wurtzite GaN in P63mc, Fe on Ga's site next to interstitial Li, charge 0, spin 2, about Cs symmetry, nucleus: Ga with 4 N at 1.91 to 1.97 Å, 3.19 Å from the atom with the most spin; PBEsol on HSE06 geometries; CQ(⁶⁹Ga) -6.87 MHz; Voronoi spin population of the atom 0.010 electrons